Calculated properties

compound, symmetry, system, method, remark, result
Al(CH3)Cl* fragmentation step giving AlCl* + CH3* on a CoAl(110) slab with an Al/Co mixed termination, -, -, rev-vdW-DF2, this method puts whole depositions too far uphill, reaction energy at infinite separation of the adsorbed species -0.28 eV
TiN(001)–amorphous Ta2O5–TiN(001) junction, -, Ti atom (bonded to 5 N at 2.02 to 2.22 Å; in the electrode's outer plane) in a stack, PBEsol ΔSCF on r2SCAN geometries, atoms' shifts narrowly missed their lab check; one small model of the interface, "Ti 2p3/2 BE (vs. E_F, calibrated to one measured line) 455.59 eV; Ti 2p CLS vs. mean BE inside the electrode 0.03 eV; Ti 2p BE shift due to initial-state effects, relative to the average BE inside the electrode 0.04 eV; Ti 2p final-state shift (screening part only) relative to the electrode-interior mean -0.01 eV"
CuAu-ordered Ga0.5Al0.5As, P-4m2, "substitutional Te impurity at the As site, chemically ordered alloy, growth conditions giving the lowest formation energy, Δμ(Te) = -0.34 eV, Δμ(As) = -0.36 eV with respect to elemental Te and As", r2SCAN with HSE06 band edges, not checked against measurements, defect formation energy at the valence band maximum (q = +1) -0.43 eV; defect formation energy at the valence band maximum (q = -1) 3.39 eV; formation energy for E_F in the middle of the band gap 0.49 eV
gas-phase dissociative ionization e⁻ + RuMe → Ru + CH3⁺ + 2 e⁻, -, -, B2GP-PLYP-D3(BJ)//ωB97X-D3(BJ), not checked against measurements; an atom's spin-orbit lowering may be too small, minimum energy thermochemically required for the reaction at 0 K 11.99 eV
RhCl(PF3)2* → Rh(PF3)2* + Cl* on Rh(111) precovered with 5.1 H/nm², -, simulation cell of 1.57 nm² in the surface plane, harmonic transition-state theory on optB88-vdW//rev-vdW-DF2, "the same calculation in rev-vdW-DF2 missed its lab check on clean surfaces' barriers; may be too fast, as any rise to the separated fragments isn't counted", decadic logarithm of the reactive sticking coefficient at 300 °C in the absence of blocking by the layer 0.0
two-atom system of uncharged Mg and Mn in free space, -, "lowest state identified, atoms colliding head-on, vs. initial relative kinetic energy", scalar-relativistic ωB97M-V, not checked against measurements, minimum interatomic separation R_min in a collision at 1000 eV 0.4245 Å; minimum interatomic separation R_min in a collision at 3000 eV 0.2771 Å
dissociation of an isolated SnClI2 molecule into SnClI and I⁻ upon capture of a free electron, -, -, PBE0-D3(BJ)//ωB97X-D3(BJ), not checked against measurements, minimum energy thermochemically required for the reaction at 0 K -1.93 eV
borophosphosilicate glass with three B and two P to 14 Si (modelled as Si28B6P4O75), -, "reaction P-O + H2 → P-H + H-O of one molecule with one P-O bond, at the bond with the lowest transition state found", r2SCAN on r2SCAN+rVV10 geometries, "barely checked against measurements; the glass is a bond-switching model; probably about 0.2 eV too low, to judge by coupled cluster on molecules; a higher saddle may lie on the way; the H passes by way of another atom", barrier height from the molecule's lowest-energy configuration adjacent to the bond 1.04 eV